formula & system & functional & Si–O distance to the leaving group [Å] & modulus of the imaginary frequency ω$_{i}$ [cm-1] \\
\hline
third saddle point along the aqueous acidic hydrolysis path of the Si-O bond of Si(OSiH$_{3}$)$_{2}$F-OSiH$_{3}$ (cluster model for SiO$_{2}$) with H$_{3}$O⁺ & 3 further explicit waters, etchant at 1 mol/L, associative path; at this point: Si-O breaks & B3LYP-D4/C-PCM & 2.268 & 117 \\